Relaxed structures from a DFT study of interstitial O at the As core of the 90° Shockley partial in BAs (F-43m)

They can include metastable forms and reference structures, such as a clean host or a free molecule. Learned potentials proposed many of the starting structures, and made any amorphous part.

The defect in the dipole's cell (As288B288O, charge -3, net moment 1 μB), relaxed in r2SCAN:
577
Lattice="16.5858 -16.6472 0.0114 18.557 16.6472 -0.0169 0 0 13.5337" pbc="T T T"
As 17.359 -14.206 0.028
B 19.263 -13.494 0.028
As 13.318 -11.442 0.014
As 19.167 -11.422 0.02
B 15.26 -10.731 0.02
B 21.079 -10.699 0.014
As 9.279 -8.703 0.015
As 15.215 -8.653 0.016
As 21.045 -8.646 0.01
B 11.256 -7.978 0.004
B 17.168 -7.962 0.016
As 17.179 -5.889 0.016
As 22.983 -5.914 0.003
B 24.925 -5.262 0.015
B 7.257 -5.178 0.011
B 13.26 -5.181 0.012
B 19.137 -5.201 0.013
As 24.947 -3.221 0.014
As 30.642 -3.2 0.005
As 7.192 -3.084 0.006
As 13.335 -3.092 0.013
As 19.212 -3.129 0.015
B 26.882 -2.59 0.046
B 3.223 -2.432 0.03
B 15.347 -2.418 0.015
B 21.171 -2.448 0.007
As 21.332 -0.374 0.004
As 32.36 -0.373 0.016
As 15.559 -0.342 0.028
B 17.539 0.347 0.014
B 30.412 0.304 0.022
As 17.773 2.421 0.013
As 6.5 2.49 0.01
As 12.059 2.556 0.026
B 19.759 3.114 0.01
B 13.993 3.181 0.012
As 25.828 5.102 -0.004
As 14.072 5.232 0.007
As 19.877 5.19 0.009
B 27.845 5.814 0.004
B 16.015 5.908 0.007
B 21.862 5.87 0.008
As 16.049 7.97 0.006
As 21.9 7.956 0.006
B 12.194 8.646 0
B 23.872 8.646 0.005
B 17.992 8.663 0.005
As 12.185 10.684 0.005
As 17.976 10.734 0.005
As 23.859 10.743 0.003
B 14.105 11.392 -0.004
B 19.916 11.432 0.005
As 19.845 13.507 0.008
B 15.95 14.185 0.003
As 3.012 -0.339 0.078
B 1.024 0.353 0.052
B 6.749 0.393 0.082
As 27.069 -0.582 0.188
B 11.598 0.572 0.301
B 9.948 0.567 0.997
As 9.328 2.545 1.529
As 10.301 -3.013 1.593
As 29.405 -0.504 1.63
B 7.368 5.975 1.645
As 14.457 -14.216 1.717
B 16.37 -13.502 1.72
As 16.255 -11.428 1.713
As 22.048 -11.393 1.696
B 12.283 -10.781 1.708
B 18.186 -10.729 1.711
As 12.251 -8.677 1.701
As 18.143 -8.659 1.707
As 23.935 -8.642 1.679
B 8.289 -7.98 1.707
B 14.22 -7.967 1.709
B 20.08 -7.962 1.704
B 25.876 -7.993 1.693
As 25.872 -5.965 1.699
As 8.29 -5.851 1.697
As 14.231 -5.876 1.71
As 20.089 -5.901 1.704
B 27.807 -5.316 1.716
B 16.21 -5.194 1.71
B 22.031 -5.226 1.698
B 10.279 -5.133 1.651
As 27.806 -3.293 1.732
As 22.083 -3.169 1.7
As 4.248 -3.107 1.723
As 16.286 -3.115 1.715
B 24.023 -2.527 1.705
B 29.697 -2.537 1.696
B 6.204 -2.369 1.734
B 12.381 -2.357 1.687
B 18.269 -2.429 1.711
As 24.095 -0.47 1.687
As 18.44 -0.353 1.719
B 20.417 0.33 1.706
B 33.263 0.343 1.707
B 14.682 0.363 1.732
O 28.017 2.11 1.661
As 26.267 2.174 1.717
As 14.889 2.44 1.706
As 20.697 2.401 1.705
As 3.657 2.454 1.714
B 29.115 2.982 1.689
B 16.848 3.127 1.707
B 22.724 3.071 1.701
B 5.529 3.198 1.693
B 11.176 3.311 1.686
As 28.867 5.109 1.693
As 16.956 5.2 1.701
As 22.836 5.158 1.7
As 11.204 5.316 1.692
B 24.845 5.817 1.701
B 13.141 5.942 1.695
B 18.919 5.892 1.701
As 24.873 7.94 1.695
As 13.158 7.98 1.695
As 18.961 7.968 1.698
B 15.089 8.666 1.696
B 20.921 8.661 1.698
As 15.071 10.723 1.696
As 20.91 10.744 1.698
B 16.995 11.425 1.696
B 22.865 11.451 1.697
As 16.924 13.492 1.695
B 18.838 14.2 1.698
As 18.639 16.291 1.709
As 12.72 -0.285 1.771
B 26.006 0.172 1.756
B 3.982 0.374 1.78
As 6.044 -0.267 1.875
As 9.843 -0.239 3.031
B 9.403 -2.303 3.294
B 8.354 3.283 3.252
As 8.334 5.305 3.315
As 17.357 -14.206 3.417
B 13.469 -13.522 3.433
B 19.261 -13.491 3.415
As 13.314 -11.448 3.404
As 19.164 -11.424 3.404
B 15.258 -10.737 3.404
B 21.08 -10.716 3.396
As 9.278 -8.702 3.396
As 15.214 -8.659 3.4
As 21.043 -8.66 3.393
B 11.252 -7.966 3.386
B 17.168 -7.966 3.399
B 22.972 -7.972 3.378
As 17.18 -5.892 3.399
As 22.972 -5.932 3.388
As 11.255 -5.845 3.371
B 24.911 -5.297 3.386
B 13.249 -5.165 3.402
B 19.138 -5.202 3.397
B 7.309 -5.119 3.399
As 24.924 -3.272 3.392
As 30.635 -3.187 3.401
As 13.302 -3.068 3.413
As 19.213 -3.131 3.4
As 7.299 -2.98 3.396
B 26.841 -2.607 3.415
B 21.172 -2.451 3.398
B 3.203 -2.436 3.407
B 15.329 -2.41 3.412
As 21.326 -0.376 3.403
As 32.317 -0.374 3.378
As 2.983 -0.342 3.426
B 17.526 0.349 3.428
B 23.284 0.26 3.413
B 30.33 0.311 3.355
B 1.009 0.353 3.409
B 11.784 0.396 3.446
As 23.627 2.336 3.436
As 17.773 2.423 3.403
As 30.121 2.393 3.415
As 12.022 2.484 3.374
As 6.477 2.559 3.399
B 13.969 3.144 3.394
B 19.761 3.115 3.399
As 25.83 5.107 3.408
As 14.06 5.211 3.387
As 19.88 5.193 3.393
B 27.847 5.815 3.385
B 16.007 5.896 3.391
B 21.867 5.876 3.391
B 10.253 5.977 3.376
As 10.253 8.001 3.383
As 16.044 7.962 3.388
As 21.908 7.967 3.388
B 12.196 8.648 3.389
B 17.987 8.659 3.39
B 23.888 8.664 3.386
As 12.187 10.681 3.394
As 17.971 10.731 3.388
As 23.886 10.777 3.384
B 14.101 11.401 3.391
B 19.909 11.428 3.388
As 19.833 13.503 3.389
B 15.945 14.188 3.385
As 26.65 -0.6 3.526
As 15.53 -0.335 3.453
B 25.706 2.991 3.477
B 6.933 0.563 3.7
B 8.574 0.559 4.407
As 9.192 2.526 4.93
As 10.289 -3.013 5.044
As 24.276 -0.518 5.029
B 7.376 5.962 5.032
As 14.451 -14.221 5.119
B 16.367 -13.508 5.117
As 16.25 -11.433 5.1
As 22.046 -11.385 5.095
B 12.291 -10.758 5.089
B 18.182 -10.732 5.097
As 12.256 -8.664 5.081
As 18.14 -8.662 5.092
As 23.939 -8.645 5.065
B 8.289 -7.981 5.088
B 14.223 -7.964 5.089
B 20.078 -7.966 5.087
B 25.875 -7.977 5.082
As 8.29 -5.856 5.087
As 14.236 -5.877 5.088
As 20.088 -5.905 5.088
As 25.869 -5.947 5.087
B 27.808 -5.296 5.091
B 16.215 -5.195 5.091
B 22.029 -5.229 5.082
B 10.273 -5.134 5.068
As 27.789 -3.264 5.099
As 22.09 -3.175 5.086
As 4.228 -3.126 5.089
As 16.297 -3.119 5.094
B 24.026 -2.541 5.079
B 29.656 -2.489 5.081
B 6.162 -2.373 5.086
B 12.331 -2.351 5.126
B 18.28 -2.428 5.094
As 18.468 -0.353 5.106
As 29.489 -0.394 5.068
B 20.439 0.336 5.099
B 27.503 0.282 5.126
B 33.244 0.34 5.087
B 3.859 0.37 5.129
As 26.982 2.32 5.08
As 14.872 2.441 5.097
As 20.694 2.409 5.098
As 3.653 2.46 5.096
B 16.842 3.123 5.092
B 22.702 3.088 5.107
B 28.977 3.072 5.068
B 5.532 3.216 5.096
B 11.127 3.183 5.061
As 11.176 5.243 5.063
As 16.954 5.199 5.086
As 22.834 5.17 5.086
As 28.886 5.155 5.076
B 24.841 5.844 5.085
B 13.12 5.906 5.077
B 18.919 5.889 5.085
As 13.147 7.954 5.076
As 18.96 7.965 5.082
As 24.869 7.952 5.079
B 15.083 8.651 5.078
B 20.92 8.655 5.081
As 15.069 10.71 5.077
As 20.905 10.737 5.078
B 16.992 11.424 5.079
B 22.858 11.438 5.076
As 16.923 13.497 5.079
B 18.842 14.2 5.083
As 18.647 16.292 5.089
As 5.807 -0.289 5.177
As 12.485 -0.26 5.248
B 14.56 0.371 5.156
As 8.679 -0.268 6.409
B 9.135 -2.333 6.668
B 23.384 0.283 6.748
B 25.818 2.997 6.749
B 8.352 3.262 6.663
As 8.326 5.29 6.718
As 17.36 -14.205 6.804
B 19.264 -13.494 6.801
As 13.294 -11.454 6.787
As 19.166 -11.423 6.789
B 15.246 -10.742 6.79
B 21.078 -10.699 6.782
As 9.283 -8.696 6.782
As 15.208 -8.66 6.784
As 21.045 -8.647 6.779
B 11.256 -7.973 6.77
B 17.165 -7.965 6.784
B 22.977 -7.96 6.761
As 11.27 -5.865 6.754
As 17.18 -5.889 6.785
As 22.984 -5.916 6.771
B 24.922 -5.265 6.781
B 7.258 -5.178 6.778
B 13.261 -5.18 6.779
B 19.142 -5.199 6.782
As 24.952 -3.224 6.779
As 30.63 -3.192 6.769
As 7.192 -3.084 6.773
As 13.336 -3.092 6.781
As 19.222 -3.125 6.786
B 26.879 -2.595 6.798
B 3.221 -2.432 6.796
B 15.347 -2.417 6.784
B 21.19 -2.441 6.779
As 21.385 -0.368 6.772
As 32.326 -0.37 6.786
As 3.008 -0.34 6.842
As 15.56 -0.342 6.799
B 17.542 0.348 6.789
B 30.352 0.288 6.792
B 1.017 0.353 6.815
B 6.75 0.393 6.848
As 23.718 2.349 6.754
As 17.775 2.422 6.787
As 29.992 2.359 6.784
As 6.502 2.49 6.777
As 12.058 2.557 6.793
B 19.761 3.114 6.789
B 31.945 3.115 6.78
B 13.991 3.182 6.779
As 25.845 5.113 6.758
As 14.071 5.233 6.774
As 19.88 5.19 6.779
B 27.843 5.826 6.766
B 16.013 5.91 6.774
B 21.866 5.871 6.78
B 10.251 5.957 6.752
As 10.251 7.99 6.757
As 16.048 7.972 6.772
As 21.902 7.956 6.775
B 12.194 8.641 6.764
B 23.874 8.646 6.774
B 17.991 8.665 6.772
As 12.184 10.676 6.767
As 17.974 10.736 6.771
As 23.86 10.743 6.77
B 14.099 11.397 6.761
B 19.915 11.433 6.772
As 19.842 13.508 6.775
B 15.939 14.189 6.768
As 27.053 -0.581 6.897
B 11.596 0.572 7.069
B 9.947 0.567 7.764
As 9.328 2.545 8.296
As 23.935 -8.639 8.447
B 10.279 -5.132 8.418
As 10.301 -3.012 8.36
B 7.369 5.976 8.412
As 14.423 -14.219 8.484
B 16.351 -13.503 8.486
As 16.249 -11.43 8.48
As 22.051 -11.392 8.463
B 12.262 -10.794 8.477
B 18.183 -10.728 8.478
As 12.239 -8.682 8.468
As 18.145 -8.656 8.474
B 8.292 -7.976 8.475
B 14.213 -7.973 8.477
B 20.085 -7.955 8.471
B 25.874 -7.988 8.463
As 25.871 -5.958 8.469
As 14.229 -5.879 8.477
As 20.101 -5.89 8.473
As 8.29 -5.849 8.465
B 27.809 -5.329 8.475
B 16.21 -5.195 8.478
B 22.049 -5.206 8.466
As 27.807 -3.315 8.48
As 4.248 -3.107 8.489
As 16.29 -3.115 8.483
As 22.12 -3.139 8.472
B 29.691 -2.552 8.474
B 24.075 -2.478 8.472
B 6.204 -2.369 8.5
B 12.38 -2.356 8.454
B 18.278 -2.427 8.479
As 29.418 -0.521 8.481
As 18.463 -0.352 8.485
As 24.234 -0.401 8.478
As 12.719 -0.284 8.538
B 20.457 0.333 8.476
B 26.187 0.273 8.496
B 33.255 0.343 8.47
B 3.982 0.374 8.544
B 14.679 0.364 8.498
As 26.734 2.295 8.478
As 14.886 2.442 8.473
As 20.727 2.403 8.471
As 3.664 2.455 8.48
B 28.879 2.959 8.469
B 16.844 3.128 8.474
B 22.771 3.068 8.471
B 5.534 3.199 8.459
B 11.176 3.312 8.454
As 28.832 5.098 8.464
As 16.956 5.201 8.467
As 22.852 5.156 8.467
As 11.203 5.316 8.459
B 24.859 5.818 8.469
B 13.14 5.943 8.463
B 18.919 5.894 8.467
As 24.877 7.94 8.463
As 13.158 7.98 8.463
As 18.96 7.969 8.465
B 15.088 8.668 8.462
B 20.922 8.662 8.464
As 15.069 10.725 8.461
As 20.909 10.744 8.464
B 16.993 11.427 8.462
B 22.865 11.451 8.464
As 16.919 13.495 8.46
B 18.835 14.201 8.463
As 18.634 16.293 8.471
As 6.045 -0.268 8.641
As 9.842 -0.239 9.798
B 8.355 3.283 10.02
B 22.979 -7.959 10.145
As 11.256 -5.843 10.138
B 9.402 -2.303 10.061
As 27.094 -0.581 10.092
B 30.38 0.289 10.135
As 12.021 2.484 10.141
As 8.335 5.306 10.082
B 10.253 5.979 10.143
As 17.364 -14.203 10.171
B 19.266 -13.488 10.174
As 13.296 -11.456 10.167
As 19.167 -11.42 10.168
B 15.248 -10.743 10.168
B 21.084 -10.71 10.161
As 9.281 -8.698 10.165
As 15.21 -8.662 10.166
As 21.049 -8.651 10.16
B 11.251 -7.963 10.155
B 17.166 -7.966 10.165
As 17.183 -5.891 10.165
As 22.987 -5.912 10.157
B 24.926 -5.258 10.157
B 13.249 -5.164 10.169
B 19.143 -5.197 10.164
B 7.309 -5.119 10.166
As 24.956 -3.214 10.169
As 30.639 -3.194 10.174
As 13.303 -3.067 10.178
As 19.227 -3.125 10.165
As 7.299 -2.98 10.163
B 26.887 -2.591 10.167
B 3.203 -2.435 10.172
B 15.329 -2.41 10.177
B 21.192 -2.438 10.165
As 21.382 -0.366 10.171
As 32.349 -0.367 10.161
As 2.984 -0.342 10.189
As 15.532 -0.335 10.214
B 17.53 0.35 10.186
B 23.364 0.276 10.204
B 1.011 0.354 10.171
B 11.782 0.396 10.213
As 23.712 2.343 10.186
As 17.775 2.424 10.163
As 29.996 2.358 10.152
As 6.479 2.56 10.166
B 25.817 2.986 10.208
B 13.967 3.145 10.16
B 19.762 3.115 10.154
B 31.949 3.114 10.152
As 25.845 5.106 10.182
As 14.059 5.212 10.154
As 19.882 5.193 10.155
B 27.843 5.822 10.161
B 16.006 5.897 10.157
B 21.871 5.876 10.153
As 10.253 8.004 10.151
As 16.043 7.963 10.154
As 21.91 7.967 10.153
B 12.197 8.65 10.157
B 17.987 8.659 10.155
B 23.889 8.664 10.152
As 12.188 10.683 10.162
As 17.97 10.731 10.153
As 23.887 10.776 10.151
B 14.105 11.397 10.161
B 19.909 11.428 10.154
As 19.833 13.503 10.153
B 15.947 14.19 10.155
B 6.932 0.563 10.467
B 8.574 0.559 11.175
As 9.192 2.526 11.697
As 14.463 -14.219 11.848
As 12.256 -8.665 11.848
As 23.941 -8.641 11.831
B 25.876 -7.97 11.848
B 22.034 -5.219 11.849
B 10.272 -5.134 11.836
As 10.288 -3.013 11.811
B 20.436 0.336 11.847
As 20.693 2.409 11.844
B 22.7 3.088 11.832
B 11.127 3.183 11.829
As 28.887 5.149 11.849
As 11.176 5.243 11.83
As 16.954 5.199 11.85
As 22.833 5.169 11.848
B 13.12 5.907 11.845
B 18.919 5.889 11.848
B 7.377 5.965 11.798
As 13.147 7.957 11.845
As 18.96 7.965 11.846
As 24.869 7.95 11.846
B 15.084 8.649 11.846
B 20.92 8.655 11.846
As 15.072 10.705 11.845
As 20.905 10.737 11.844
B 16.995 11.422 11.846
B 22.858 11.438 11.842
As 16.928 13.494 11.846
B 18.846 14.2 11.849
B 16.374 -13.504 11.855
As 16.254 -11.431 11.86
As 22.047 -11.383 11.86
B 12.291 -10.759 11.858
B 18.185 -10.729 11.86
As 18.143 -8.659 11.857
B 8.288 -7.981 11.857
B 14.224 -7.964 11.856
B 20.08 -7.962 11.852
As 8.289 -5.857 11.854
As 14.236 -5.877 11.854
As 20.093 -5.9 11.854
As 25.874 -5.937 11.853
B 27.812 -5.287 11.863
B 16.215 -5.195 11.856
As 27.801 -3.252 11.87
As 22.104 -3.164 11.855
As 4.228 -3.126 11.856
As 16.297 -3.119 11.857
B 24.036 -2.499 11.859
B 29.674 -2.491 11.859
B 6.162 -2.373 11.853
B 12.331 -2.351 11.892
B 18.28 -2.428 11.854
As 24.332 -0.473 11.875
As 18.468 -0.353 11.859
As 29.539 -0.39 11.857
As 5.807 -0.288 11.944
B 27.514 0.262 11.896
B 33.277 0.341 11.858
B 3.858 0.37 11.894
B 14.56 0.37 11.918
As 26.98 2.301 11.889
As 14.872 2.44 11.861
As 3.653 2.461 11.859
B 16.843 3.123 11.854
B 28.979 3.062 11.871
B 5.533 3.218 11.861
B 24.84 5.841 11.85
As 18.664 16.294 11.858
As 12.486 -0.26 12.013
As 8.678 -0.268 13.176
B 9.135 -2.333 13.435
B 8.351 3.262 13.43
B 13.482 -13.514 13.529
B 22.978 -7.959 13.527
As 11.269 -5.867 13.52
B 23.296 0.259 13.495
As 23.625 2.334 13.501
As 30.147 2.391 13.513
B 25.695 2.98 13.48
As 8.326 5.291 13.485
B 10.251 5.958 13.517
As 10.252 7.99 13.522
